Calculated properties

Within r2SCAN, interstitial C near the interface of SiO2 on the polar faces of 4H-SiC (model 3) (0.6 Å into the amorphous SiO2 from interface 2, the C face, (000-1), of 4H-SiC against SiO2, bonded to 1 C + 1 O at charge +2, bonded to 1 C + 1 H + 1 O + 1 Si at charge -2) (remark: one site in one model; includes a wider rearrangement of the stack; the defect moves or rebonds away from this site; the same calculation in HSE06 missed its lab check) is found to have a U_eff (q = 0) of 2.82 eV and a U_eff (q = -1) of -0.16 eV.